DFT-PBE predicts that the Co-Pt-Ni compound CoPtNi (space group P2/m, #10) has a N(E) within ~0.2 eV of EF of 1.170 states/eV per atom, a spin polarization ratio near the Fermi energy of -61.16 % and a largest atomic spin magnetic moment of 1.878 Bohr magnetons.
DFT (LDA) gives the (10-10) surface of Co-Ni-Al compound CoNi2Al3 (space group P-3m1, #164) (7.0 Å film) a N(E) within ~0.2 eV of EF of 0.598 states/eV per atom.
DFT (LDA) gives 2H-VS2 (space group P6_3/mmc, #194) a N(E) within ~0.2 eV of EF of 0.712 states/eV per atom, a spin polarization ratio near the Fermi energy of -22.84 % and a largest atomic spin magnetic moment of 0.655 Bohr magnetons.
DFT-PBE predicts that a (10-10)-oriented film of palladium chromium antimonide PdCrSb2 (about 7 Å thick, with As for the outermost Sb) has a N(E) within ~0.2 eV of EF of 0.541 states/eV per atom, a spin polarization ratio near the Fermi energy of 4.39 % and a largest atomic spin magnetic moment of 2.879 Bohr magnetons.
DFT-PBEsol gives WC-type MoP(11-20) surface (8.1 Å film) a N(E) within ~0.2 eV of EF of 0.933 states/eV per atom.
DFT-r2SCAN gives MnFeB8 (space group P2/m) (remark: doubtful) a N(E) within ~0.2 eV of EF of 0.158 states/eV per atom and a spin polarization ratio near the Fermi energy of -26.17 %.
DFT-PBEsol gives the (110) surface of iron nickel boride Fe3NiB2 (space group Fmm2, #42) (7.2 Å film) a N(E) within ~0.2 eV of EF of 0.651 states/eV per atom, a spin polarization ratio near the Fermi energy of -32.70 % and a largest atomic spin magnetic moment of 2.504 Bohr magnetons.
DFT-PBE predicts that the (110) surface of Ta-W-Mo compound TaWMo (space group Fmm2, #42) (3.9 Å film) has a N(E) within ~0.2 eV of EF of 1.202 states/eV per atom.
DFT (LDA) gives a (100) film of VO2 (about 11 Å thick, with S for the outermost O) a N(E) within ~0.2 eV of EF of 0.711 states/eV per atom, a spin polarization ratio near the Fermi energy of 8.04 % and a largest atomic spin magnetic moment of 0.853 Bohr magnetons.
WC predicts that a (101) film of PdPt (about 11 Å thick ({111} on the underlying cubic axes)) has a N(E) within ~0.2 eV of EF of 1.972 states/eV per atom.
DFT-PBE gives Pt2GeSi(010) surface (space group Pmc2_1, #26) (6.1 Å film) a N(E) within ~0.2 eV of EF of 0.572 states/eV per atom.
DFT-PBEsol gives the (010) surface of zirconium titanium carbide ZrTiC2 (space group Pmmn, #59) (7.2 Å film) a N(E) within ~0.2 eV of EF of 0.326 states/eV per atom.